First-principles data

| formula | system | method | remark | minimum adsorbate–surface C–Ir distance [angstrom] | longest C–C bond in the adsorbed species [angstrom] | r_max(Ir–C), adsorbate-internal bonds [angstrom] |
|---|---|---|---|---|---|---|
| Ir(EtCp)(chd) adsorbed on Ir(100) | chd: 1,3-cyclohexadiene | rev-vdW-DF2 | an adsorbed state has a lower form, perhaps behind a barrier | 2.23 | 1.54 | 2.46 |